Simulation summary

Within DFT (r2SCAN), CuScGeS4 (space group I-4) (remark: without LO-TO splitting) is found to have a highest phonon wavenumber at q = 0 (without LO–TO splitting) of 376 cm^-1.
cubic Al₂PtIr (space group #225) was studied in HISS (remark: without LO-TO splitting), where its highest phonon wavenumber at q = 0 (without LO–TO splitting) equals 328 cm^-1.
Within DFT-PBEsol, NaInSiO4 (space group I-4) (remark: without LO-TO splitting) is found to have a highest phonon wavenumber at q = 0 (without LO–TO splitting) of 875 cm^-1.
cubic PtRu (space group #221) was studied in hybrid DFT (HSE06) (remark: without LO-TO splitting), where its highest phonon wavenumber at q = 0 (without LO–TO splitting) equals 166 cm^-1.
SrPb3S4 (space group Cmmm) was studied in PET-OMat-S (machine-learned potential) (remark: without LO-TO splitting), where its highest phonon wavenumber at q = 0 (without LO–TO splitting) equals 234 cm^-1.
Within PET-OMat-S (machine-learned potential), rhombohedral ZnIr₂Y (space group #160) (remark: without LO-TO splitting) is found to have a highest phonon wavenumber at q = 0 (without LO–TO splitting) of 216 cm^-1.
triclinic CdAuNaSiS₂Se₂ (space group #1) (in the NaAgCdSiS₂Se₂ lattice) was studied in DFT (r2SCAN) (remark: without LO-TO splitting), where its highest phonon wavenumber at q = 0 (without LO–TO splitting) equals 532 cm^-1.
Within DFT (r2SCAN), orthorhombic Na₃AsS₄ (space group #31) (remark: without LO-TO splitting) is found to have a highest phonon wavenumber at q = 0 (without LO–TO splitting) of 421 cm^-1.
Within DFT-PBEsol, tetragonal NbTa₂C₂Si (space group #107) (remark: without LO-TO splitting) is found to have a highest phonon wavenumber at q = 0 (without LO–TO splitting) of 675 cm^-1.
In2Ga2AlAs5 (space group I-4m2) (+0.8% biaxial strain in the (001) plane) was studied in PET-OMat-S (machine-learned potential) (remark: without LO-TO splitting), where its highest phonon wavenumber at q = 0 (without LO–TO splitting) equals 342 cm^-1.
Within MACE-MPA-0 (machine-learned potential), LaAuCuGa (space group R3m) (remark: without LO-TO splitting) is found to have a highest phonon wavenumber at q = 0 (without LO–TO splitting) of 172 cm^-1.
rhombohedral Cd₄BeSSe₄ (space group #160) was studied in DFT (r2SCAN) (remark: without LO-TO splitting), where its highest phonon wavenumber at q = 0 (without LO–TO splitting) equals 528 cm^-1.
Within DFT (r2SCAN), ScTaN2O (space group Pmc21) (remark: without LO-TO splitting) is found to have a highest phonon wavenumber at q = 0 (without LO–TO splitting) of 935 cm^-1.
trigonal PtAgNaF₆ (space group #149) was studied in DFT-PBEsol (remark: without LO-TO splitting), where its highest phonon wavenumber at q = 0 (without LO–TO splitting) equals 556 cm^-1.
orthorhombic Lu₂MgO₄ (space group #74) was studied in DFT (r2SCAN) (remark: without LO-TO splitting), where its highest phonon wavenumber at q = 0 (without LO–TO splitting) equals 683 cm^-1.
monoclinic Al₂Mo₃Hf₂Ta (space group #5) was studied in SevenNet-l3i5 (machine-learned potential) (remark: without LO-TO splitting), where its highest phonon wavenumber at q = 0 (without LO–TO splitting) equals 337 cm^-1.
IrAuSn4 (space group P4/mmm) was studied in PET-OMat-S (machine-learned potential) (remark: without LO-TO splitting), where its highest phonon wavenumber at q = 0 (without LO–TO splitting) equals 152 cm^-1.
Within DFT-PBEsol, rhombohedral InRbO₂ (space group #166) (in the KInO₂ lattice) (remark: without LO-TO splitting) is found to have a highest phonon wavenumber at q = 0 (without LO–TO splitting) of 495 cm^-1.
Within DFT-PBEsol, rhombohedral RbCO₃ (space group #167) (under biaxial strain of -3.6% in the (112̄0) plane, other dimensions fixed) (remark: doubtful: the result may have an error that comes from the set-up or the analysis; without LO-TO splitting) is found to have a highest phonon wavenumber at q = 0 (without LO–TO splitting) of 1444 cm^-1.
Within SevenNet-l3i5+D3(BJ) (machine-learned potential), orthorhombic Ca₂SrBaSi₂ (space group #31) (remark: without LO-TO splitting) is found to have a highest phonon wavenumber at q = 0 (without LO–TO splitting) of 233 cm^-1.
Within DFT (r2SCAN), tetragonal CuLuOTe (space group #129) (remark: without LO-TO splitting) is found to have a highest phonon wavenumber at q = 0 (without LO–TO splitting) of 517 cm^-1.
orthorhombic NiPt₂Mg (space group #65) was studied in DFT (r2SCAN) (remark: without LO-TO splitting), where its highest phonon wavenumber at q = 0 (without LO–TO splitting) equals 328 cm^-1.
K2HgSnTe4 (space group I-42m) (on the lattice of Rb2HgSnTe4) was studied in PET-OMAD-S (machine-learned potential) (remark: without LO-TO splitting), where its highest phonon wavenumber at q = 0 (without LO–TO splitting) equals 181 cm^-1.
Within DFT-PBEsol, In2PBi (space group R3m) (remark: without LO-TO splitting) is found to have a highest phonon wavenumber at q = 0 (without LO–TO splitting) of 300 cm^-1.
tetragonal SnGaAg₂Sr (space group #107) was studied in DFT-PBEsol (remark: without LO-TO splitting), where its highest phonon wavenumber at q = 0 (without LO–TO splitting) equals 183 cm^-1.
tetragonal Au₃Pt (space group #123) was studied in hybrid DFT (HSE06) (remark: without LO-TO splitting), where its highest phonon wavenumber at q = 0 (without LO–TO splitting) equals 160 cm^-1.
Within DFT (r2SCAN), triclinic Rb₃CsH₄Se₄ (space group #1) (remark: without LO-TO splitting) is found to have a highest phonon wavenumber at q = 0 (without LO–TO splitting) of 2368 cm^-1.
Within HISS, cubic Cu₄AuRh (space group #216) (remark: without LO-TO splitting) is found to have a highest phonon wavenumber at q = 0 (without LO–TO splitting) of 360 cm^-1.
Within DFT-PBEsol, W8Hg (space group I4/mmm) (+3.6% uniaxial strain along [001], other dimensions held) (remark: without LO-TO splitting) is found to have a highest phonon wavenumber at q = 0 (without LO–TO splitting) of 203 cm^-1.
Within DFT-PBEsol, ZrTiZn (space group I4mm) (remark: without LO-TO splitting) is found to have a highest phonon wavenumber at q = 0 (without LO–TO splitting) of 246 cm^-1.
Within hybrid DFT (HSE06), tetragonal Mg₄As₂O (space group #139) (remark: without LO-TO splitting) is found to have a highest phonon wavenumber at q = 0 (without LO–TO splitting) of 510 cm^-1.
trigonal AlRu₂Si₂ (space group #164) (in the Co₂AlSi₂ lattice) was studied in DFT (r2SCAN) (remark: without LO-TO splitting), where its highest phonon wavenumber at q = 0 (without LO–TO splitting) equals 550 cm^-1.